First-principles data

r2SCAN predicts that NaBiSe2 in R3m has an orientationally averaged effective hole mass (harmonic average) of 0.762 mₑ.
vdW-DF-cx predicts that Na2ThSnS4 in P2/m has an orientationally averaged effective hole mass (harmonic average) of 0.772 mₑ.
TASK predicts that AgZnVO4 in I-4 has a calculated band-gap energy of 2.49 eV.
r2SCAN+D3(BJ)-ATM gives La2InS4Cl in C2/m (remark: doubtful: it includes the strain energy of another functional's geometry) a formation energy of -2.07 eV/atom.
PBEsol gives AuGaSe2 in I-42d a cell volume per atom of 24.2 Å³/atom.
PET-OMAD-S (machine-learned potential) gives SrRhAl4Si2 in P4/mmm an incompressibility of 83 GPa.
r2SCAN predicts that Ag2TaPO6 in P-1 has a ρ of 6.383 g cm⁻³, a mean NN distance of 1.768 Å, a cell parameter a of 6.441 Å, a lattice parameter b of 6.496 Å, a lattice parameter c of 7.200 Å and an average nearest-neighbor distance around P (CN = 4) of 1.538 Å.
PBEsol gives HfSnO4 in Cmmm (P = 2.5 GPa) a cell volume per atom of 12.2 Å³/atom.
PBEsol gives SrB2S4 in Cccm an incompressibility of 48 GPa.
PBEsol gives SrPb2S3 in P-3m1 (remark: doubtful) a one-third of the trace of the high-frequency dielectric tensor of 9.428, a lattice thermal conductivity (κxx + κyy + κzz)/3 at room temperature of 1.626 W/mK, a lattice thermal conductivity perpendicular to the c axis at room temperature of 1.672 W/mK, a lattice thermal conductivity in the c direction at room temperature of 1.533 W/mK, a directionally averaged lattice thermal conductivity at room temperature without isotope scattering of 1.627 W/mK and an orientationally averaged refractive index in the long-wavelength limit of 3.071.
DD-r2SCANH gives YHOSe in P2_1/m a calculated smallest direct gap of 4.492 eV.
r2SCAN+rVV10 gives Ca2Si3GeO10 in P-1 a formation energy of -3.00 eV/atom.